orthorhombic RhErGe in Pnma / r²SCAN (remark: 4f moments left out) / net moment: 0.00 μB per atom
AgHg2InSe4 in Cm / r2SCAN+rVV10 / net moment: 0.00 μB per atom